freestanding (111)-oriented HfO2 thin film 10 cation layers thick, cut from the ferroelectric orthorhombic Pca2_1 phase, polar along c, added OH⁻/H⁺ ion pairs at 1 per 45 Å² cell, anion on the positive face and cation on the negative | r2SCAN+rVV10 (remark: not checked against measurements) | average M–O_2c bond length on the negative polar face 2.00 Å | average Bader charge of 2-fold cation-coordinated oxygen at the negatively polarized surface -1.28 e | average M–O_3c bond length on the negative polar face 2.14 Å | average Bader charge of 3-fold cation-coordinated oxygen at the negatively polarized surface -1.33 e | average M–O_4c bond length on the negative polar face 2.17 Å | average Bader charge of 4-fold cation-coordinated oxygen at the negatively polarized surface -1.33 e
t-ZrO2 (112) slab in vacuum (P42/nmc, 8 cation layers), pristine surface, indexed using lattice parameters 3.6, 3.6 and 5.2 Å | r2SCAN+rVV10 (remark: not checked against measurements; it may have no barrier to the lower form; only metastable) | average surface M–O_2c bond length 2.04 Å | mean Bader charge qB of μ_2-O at the surface -1.26 e